Simulation summary

ZnInPS (space group R3m), T = 300 K; r2SCAN meta-GGA; wavenumber below which modes carry 50% of the heat in a polycrystal with 100 nm grains 61 cm-1; wavenumber below which modes carry 90% of the heat in a polycrystal with 100 nm grains 104 cm-1
Na3MoO3F3 (space group R3), T = 300 K; r2SCAN meta-GGA; wavenumber below which modes carry 50% of the heat in a polycrystal with 100 nm grains 62 cm-1; wavenumber below which modes carry 90% of the heat in a polycrystal with 100 nm grains 205 cm-1